compound & system & functional & length of the In–Cl bond that is cleaved in the reaction [angstrom] & MBO of the In–Cl bond that breaks in the reaction & length of the H–I bond that is cleaved in the reaction [angstrom] & MBO of the H–I bond that breaks in the reaction & r(In–I) for the bond made in the reaction [angstrom] & Mayer bond order of the new In–I bond made by the reaction \\
\hline
post-reactive complex in the gas-phase reaction of InCl$_{2}$I with HI to give InClI$_{2}$ and HCl & singlet state & ωB97X-D3(BJ) & 2.80 & 0.29 & 4.56 & 0.00 & 2.60 & 1.10 \\